{"compound": "ordered Mg0.25Zn0.75S0.5Se0.5", "space_group": "P3m1, trigonal", "system": "P = 4 GPa", "method": "WC", "mean electron effective mass [electron masses]": 0.16}
{"compound": "TiV2NbO8", "space_group": "C2/m, monoclinic", "system": "-0.5% biaxial strain parallel to (010)", "method": "PET-OMat-S (machine-learned potential)", "volume [Å³ per atom]": 11.0}
{"compound": "bunsenite (nickel monoxide)", "method": "PBE", "remark": "not the ground state; doubtful", "net magnetic moment [μB per atom]": 0.81}
{"compound": "La2FeAlO6", "space_group": "I4/m", "method": "MACE-MPA-0 (machine-learned potential)", "volume [Å³ per atom]": 11.8}
{"compound": "ordered In0.75Ga0.25Sb", "space_group": "P-43m, cubic", "method": "SCAN", "volume [Å³ per atom]": 33.2}
{"compound": "Cd2TeSe", "space_group": "P-4m2", "system": "-4.5% biaxial strain in the (001) plane", "method": "CHGNet 0.3.0 (machine-learned potential)", "lowest optical phonon at the zone centre (negative if imaginary) [cm⁻¹]": 26.75}
{"compound": "monoclinic GaAlO3", "space_group": "C2/m", "system": "-1.6% uniaxial strain along [100]", "method": "CHGNet 0.3.0+D3(BJ) (machine-learned potential)", "energy relative to the unstrained cell [meV/atom]": 0.962, "uniaxial stress, positive in tension [GPa]": -1.857}
{"compound": "ordered Sr0.5Ca0.5TiO3", "space_group": "Cmmm, orthorhombic", "method": "r2SCAN", "density [g/cm³]": 4.573, "mean distance to the nearest neighbour [Å]": 2.066, "lattice constant a [Å]": 7.660, "lattice constant b [Å]": 7.747, "lattice constant c [Å]": 3.909, "mean distance from the Ti site to its 6 nearest neighbours [Å]": 1.951}
{"compound": "In2GaAlAs4", "space_group": "Cm", "method": "MACE-MPA-0 (machine-learned potential)", "volume [Å³ per atom]": 26.5}
{"compound": "ditungsten nitride", "space_group": "P-31m, trigonal", "system": "+2% biaxial strain parallel to (0001)", "method": "PW91", "density of states within about 0.2 eV of the Fermi level [states/eV per atom]": 0.458}
{"compound": "ordered GeZr0.5Ti0.5O4", "space_group": "P2, monoclinic", "system": "+1.5% biaxial strain parallel to (001)", "method": "PBE", "energy relative to the unstrained cell [meV/atom]": 3.505, "mean in-plane stress, positive in tension [GPa]": 3.194}
{"compound": "hexagonal trilithium phosphide", "system": "+1% biaxial strain parallel to (0001)", "method": "GW (G₀W₀@PBEsol)", "calculated band gap [eV]": 1.52}
{"compound": "ordered Sc0.5Ga0.5N", "space_group": "P4/mmm, tetragonal", "method": "PET-OMat-S (machine-learned potential)", "remark": "without LO-TO splitting", "highest zone-center phonon frequency [cm⁻¹]": 537}
{"compound": "ordered Ba0.5Sr0.5TiO3", "space_group": "Cm, monoclinic", "system": "under uniaxial strain of +0.5% in the [100] direction", "method": "rigid-ion Morse (force field)", "remark": "doubtful", "energy relative to the unstrained cell [meV/atom]": 0.245, "uniaxial stress, positive in tension [GPa]": 1.227}
{"compound": "ScVPSb", "space_group": "P6_3mc, hexagonal", "system": "P = 10 GPa", "method": "PW91", "remark": "doubtful", "density of states within about 0.2 eV of the Fermi level [states/eV per atom]": 0.279}
{"compound": "BaFe2PbO6", "space_group": "P4/mmm", "system": "-0.8% biaxial strain in the (001) plane", "method": "PBEsol", "lattice constant a [Å]": 3.835, "lattice constant c [Å]": 7.758, "density [g/cm³]": 8.037, "mean distance to the nearest neighbour [Å]": 2.079, "shortest distance from Ba to its first shell of neighbours [Å]": 2.712, "longest distance from Ba to its first shell of neighbours [Å]": 2.758}